Calculated properties

At the r²SCAN level, cubic TiCoGe in F-43m shows a volumetric mass density of 6.70 g/cm³, a decomposition energy (negative if stable) of 121 meV per atom, a cohesive energy of 4.87 eV/atom and an electronic DOS g(EF) of 0.88 per eV per atom.
At the r2SCAN+rVV10 level, ZnGa2SnN4 in Pmn21 shows a volumetric mass density of 6.42 g/cm³, a decomposition energy (negative if stable) of 9 meV per atom and a cohesive energy of 4.22 eV/atom.